Simulation summary

beta-NaCaAlF₆ | r2SCAN+U, scaled to measurement | r²SCAN+U emission energy Eem of Mn²⁺: 2.38 eV
magnesium hydroxyfluoride (space group Pnma) | r2SCAN+U, scaled to measurement | r²SCAN+U emission energy Eem of Mn²⁺: 1.82 eV